Simulation summary

We ran r2SCAN+SOC on the (11-20) surface of KTlCl2 [R3m] (8.7 Å film) and found that its theoretical band gap is 3.98 eV.
We ran PBEsol+DMFT on tetragonal copper cobalt bromide Cu2CoBr4 [I-42m] and found that its theoretical band gap is 2.25 eV.